DFT results

In1 Se1 Zr1 [P4/nmm] was studied in DFT (PBEsol), where its DOS near EF (about ±0.2 eV) equals 0.514 states/eV per atom, its direction-averaged Drude plasma frequency equals 4.264 eV, its intraband plasma frequency ωp (E ∥ ab) equals 5.029 eV, its ħω_p,c equals 1.992 eV, its ⟨ρλ⟩ (orientational average) equals 16.72 10⁻¹⁶ Ω m² and its basal-plane ρλ equals 12.93 10⁻¹⁶ Ω m².
Al1 Au2 In1 Pt2 Ti2 [P-4m2] (lattice fixed to that of Ti2Pt2Cu2InAl) was studied in HSE06 hybrid DFT, where its DOS near EF (about ±0.2 eV) equals 0.390 states/eV per atom.
Within HSE06 hybrid DFT, Al1 Co3 W2 [Cmmm] (-3.6% (001) biaxial strain, out-of-plane dimension fixed) is found to have a DOS near EF (about ±0.2 eV) of 0.348 states/eV per atom, a strain energy of 69.69 meV per atom and an average in-plane stress (tensile positive) of -27.69 GPa.
C1 V1 Zr1 [Cmmm] was studied in AM05, where its DOS near EF (about ±0.2 eV) equals 0.675 states/eV per atom.